DFT results

* beta-N4Si3, carbon atom occupying a nitrogen lattice site complexed with a carbon atom occupying a silicon lattice site, +3 charge state, on the nitrogen site with 3 silicon neighbors between 1.73 and 1.74 Å: DFT-r2SCAN (remark: such values missed their lab check) initial-state Si 2p BE shift vs. pristine bulk (one atom, 3.4 Å from defect center) 1.76 eV, initial-state Si 2p BE shift vs. pristine bulk (one atom, 3.5 Å from defect center) 2.05 eV, initial-state Si 2p BE shift vs. pristine bulk (one atom, 3.6 Å from defect center) 1.54 eV, initial-state N 1s BE shift vs. pristine bulk (one atom, 3.7 Å from defect center) 1.50 eV, initial-state N 1s BE shift vs. pristine bulk (one atom, 3.8 Å from defect center) 1.46 eV, initial-state N 1s BE shift vs. pristine bulk (one atom, 5.2 Å from defect center) 2.70 eV
* adsorbate-free Rh (111) facet, C atom (in CH3In; bonded to 3 H and In) of reacted InMe3 (split into CH3In (on Rh) and 2 × CH3 (on Rh)), coverage 1.01 × 10¹⁴ cm⁻²: r2SCAN on r2SCAN+rVV10 geometries (remark: other products may be lower; a charge-transfer final state, so the main line may lie higher) Bader charge of C with the core hole (hole charge included) -1.19 e, Bader electron gain ΔN of the adsorbate in response to core ionization (overestimates the transferred charge) 0.87